| compound | case | method | remark | result |
|---|---|---|---|---|
| a-Si3N4 with 4.3 NH2/nm² and 4.3 NH/nm² | etch step (*N)SiF3 + H2O(g) → *NH + SiF3(OH)(g) (H2O breaking the last Si-N back bond; once the site has reacted with 2 HF), reacting Si initially has nearest neighbors F at 1.58, 1.58 and 1.58 Å and N at 1.67 Å and loses its bond to the one at 1.67 Å, 1.16 nm² cell | HSE06-D3(BJ)//r2SCAN+rVV10 | one patch of a glass that a learned potential made; one site of one small amorphous model; the surface is metastable, as it has a lower form | calculated HOMO–LUMO gap of the thin slab before the step, including surface states 4.66 eV; energy of the highest occupied state of the initial slab, referenced to vacuum -5.77 eV; LUMO level of the slab before the etch step (E_vac = 0) -1.10 eV |
| α-quartz SiO2(0001) with a surface F density of 9.7 nm⁻² | etch step (*O)2SiF2 + HF(g) + H2O(g) → (*O)SiF3 + *OH + H2O(g) (HF breaking the Si-O back bond, with H2O as the proton's relay), supercell cross-section 1.44 nm² | HSE06-D3(BJ)//r2SCAN+rVV10 | one edge is a state of the slab's back; the saddle may be that of another motion | calculated band gap of the thin slab at the transition state, including surface states 7.66 eV |